DFT results

[r²SCAN] In₂Ga₈Al [P4/mmm]: shear modulus = 6.9 GPa, Young's modulus = 19.7 GPa, Poisson's ratio σ = 0.43, ρ_calc = 6.06 g/cm³, K = 43.4 GPa, universal elastic anisotropy index = 3.8
[r²SCAN] potassium yttrium carbonate [C2/c]: shear modulus = 26.7 GPa, Young's modulus = 69.9 GPa, Poisson's ratio σ = 0.31, ρ_calc = 3.17 g/cm³, K = 57.0 GPa, universal elastic anisotropy index = 4.1
[r2SCAN+rVV10] C₂₆H₄₀P₂ [P-1]: shear modulus = 5.0 GPa, Young's modulus = 12.9 GPa, Poisson's ratio σ = 0.30, ρ_calc = 1.18 g/cm³, K = 10.6 GPa, universal elastic anisotropy index = 1.4
[r²SCAN] Gd₃CoAl₃Ge₂ [P-62m]: shear modulus = 69.8 GPa, Young's modulus = 167 GPa, Poisson's ratio σ = 0.19, ρ_calc = 7.12 g/cm³, K = 90.4 GPa, universal elastic anisotropy index = 0.39
[r²SCAN] MnTa₂Se₄ [C2/m]: shear modulus = 42.6 GPa, Young's modulus = 109 GPa, Poisson's ratio σ = 0.28, ρ_calc = 8.58 g/cm³, K = 79.7 GPa, universal elastic anisotropy index = 0.76
[r²SCAN] Hf2GaGe3 [Amm2]: shear modulus = 82.6 GPa, Young's modulus = 202 GPa, Poisson's ratio σ = 0.22, ρ_calc = 10.1 g/cm³, K = 120 GPa, universal elastic anisotropy index = 0.31
[r²SCAN] SrPtAl₂Ge [I4mm]: shear modulus = 49.9 GPa, Young's modulus = 126 GPa, Poisson's ratio σ = 0.26, ρ_calc = 6.75 g/cm³, K = 87.0 GPa, universal elastic anisotropy index = 0.12
[r2SCAN+U] Cr₂Te₄O₁₁ [P2₁/c]: shear modulus = 35.9 GPa, Young's modulus = 89.4 GPa, Poisson's ratio σ = 0.25, ρ_calc = 5.10 g/cm³, K = 57.2 GPa, universal elastic anisotropy index = 0.71
[r²SCAN] Ba2ZnGe2OS6 [P-421m]: shear modulus = 21.4 GPa, Young's modulus = 55.6 GPa, Poisson's ratio σ = 0.30, ρ_calc = 3.82 g/cm³, K = 45.7 GPa, universal elastic anisotropy index = 0.04 [experimental value: density 3.85 g/cm³ (tetragonal, calculated from X-ray cell)]
[r²SCAN] Gd5Pt2In4 [Pbam]: shear modulus = 36.1 GPa, Young's modulus = 92.9 GPa, Poisson's ratio σ = 0.29, ρ_calc = 9.93 g/cm³, K = 73.1 GPa, universal elastic anisotropy index = 0.36
[r²SCAN] ScVB₄ [P6/mmm]: shear modulus = 247 GPa, Young's modulus = 551 GPa, Poisson's ratio σ = 0.12, ρ_calc = 4.39 g/cm³, K = 237 GPa, universal elastic anisotropy index = 0.12
[r²SCAN] Mg₄NiGa₃ [Pmm2]: shear modulus = 33.1 GPa, Young's modulus = 84.1 GPa, Poisson's ratio σ = 0.27, ρ_calc = 4.28 g/cm³, K = 56.8 GPa, universal elastic anisotropy index = 1.3